MnCs2I4 [P21/m] by r²SCAN+U+rVV10 shifted to the HSE06 gap => long-wavelength limit of the optical refractive index n∞ 1.84, clamped-ion dielectric permittivity ε(∞) 3.37, refractive index at 589 nm 1.88, Δn(λ → ∞) 0.011, birefringence (λ = 589 nm) 0.010, νd 24